According to r2SCAN, NaZr4Al3C5Bi2 (P-6m2, No. 187) has a formation energy of -0.60 eV/atom.

At the r2SCAN level, the Cu2SiO3(31-40) surface (P6/mmm, No. 191) (remark: may be polar) shows a surface energy per unit area of 0.44 J m-2.

According to r2SCAN, Hf11Au6N6 (Cmcm) has a magnetic moment of 0.00 μB per atom.

At the r2SCAN+D4 level, LaC9 (P-3m1) shows a density of 3.93 g cm⁻³, a decomposition energy ΔEd (compound minus competing phases) of 27 meV atom⁻¹ and a D(EF) of 0.23 per eV per atom.